Calculated properties

| compound | symmetry | functional | V/N [Å3/atom] |
|---|---|---|---|
| ordered RbCl0.8I0.2 | I4/mmm, no. 139 | DFT-PBEsol | 38.2 |
| GaAlPSb | P2/m, no. 10 | DFT-r2SCAN | 25.0 |
| Y4CuIn | P21/m, no. 11 | DFT-PBEsol | 25.8 |
| AgAl8 | I4/mmm, no. 139 | PET-OMAD-S (machine-learned potential) | 16.3 |
| Tl5AgO2S | P4/mmm | MACE-MPA-0 (machine-learned potential) | 29.4 |
| W3SiGe5 | C2, no. 5 | PET-OMAD-S (machine-learned potential) | 14.6 |
| Ag2HgSiS3Te | Cm, no. 8 | DFT-PBEsol | 23.5 |
| La6PSb5 | C2/m, no. 12 | DFT-r2SCAN | 34.0 |
| Ca4GeS5 | I4, no. 79 | TPSS | 22.8 |
| Ta8Pt | I4/mmm, no. 139 | PET-OMat-S (machine-learned potential) | 17.9 |
| In3Al2P2As3 | Cm, no. 8 | DFT-PBEsol | 24.9 |
| La2ZnAs4 | P-4m2, no. 115 | DFT-PBEsol | 23.1 |
| Y2Sc2Cu4O4Te3Se | I4mm, no. 107 | DFT-PBEsol | 16.8 |
| Sr2Pb2SiGe | Pmn21, no. 31 | DFT-r2SCAN | 29.2 |
| Cu3InTiSe4 | P-43m | rMS-RPBEl | 24.7 |
| Hg2GeTe4 | Fmm2, no. 42 | DFT-PBEsol | 33.5 |